the gas-phase reaction HfCl2(NMe2)2 → HfCl2(NMe2) + NMe2; a collision-limit estimate on ωB97M-V//PBE0-D3(BJ) (remark: not checked against measurements); log10 of an upper bound on the high-pressure rate constant in s⁻¹ (200 °C): -24.3; log10 of an upper bound on the high-pressure rate constant in s⁻¹ (300 °C): -16.7; log10 of an upper bound on the high-pressure rate constant in s⁻¹ (400 °C): -11.4